DFT results

formula; space group; system; theory; cubic force at classical thermal amplitudes (% of harmonic); four-phonon scattering as a percentage of all scattering of heat-carrying phonons; percentage contribution of tunneling to thermal conductivity
K2Sc2SnS6; C2/m; evaluated at temperature T = 600 K; r2SCAN+rVV10; 28; 10; 22
antifluorite dimagnesium carbide; -; evaluated at temperature T = 300 K; r2SCAN meta-GGA; 15; 9; 3
SrCo2(AsO4)2; P-1; at 300 K; r2SCAN+U; 16; 21; 32
monoclinic lutetium oxide; -; evaluated at temperature T = 300 K; r2SCAN meta-GGA; 15; 11; 9
6H-perovskite Ba3ZrIr2O9; -; evaluated at temperature T = 300 K; r2SCAN meta-GGA; 16; 6; 7
AgTiTeO6; C2/c; evaluated at temperature T = 300 K; r2SCAN meta-GGA; 15; 8; 4
ZrAl8C7; R-3m; evaluated at temperature T = 600 K; r2SCAN meta-GGA; 18; 8; 7
Ba2Mn2Sb2O; P63/mmc; evaluated at temperature T = 600 K; r2SCAN+rVV10; 28; 14; 6
SnSi2As4; P-42m; evaluated at temperature T = 300 K; r2SCAN meta-GGA; 16; 7; 0.00
K2PtF6; P-3m1; at 300 K; r2SCAN meta-GGA; 18; 23; 21
CaBiO(PO4); P-1; evaluated at temperature T = 600 K; r2SCAN meta-GGA; 19; 20; 29
post-perovskite sodium zinc fluoride; -; evaluated at temperature T = 300 K; r2SCAN meta-GGA; 25; 20; 19